CsRbNbI6 (No. 216) was studied in WC (remark: doubtful: the cell and its end members may not have kept one structure), where its E_mix (ref. Cs2NbI6 and Rb2NbI6, both Fm-3m) equals 0.253 meV atom⁻¹.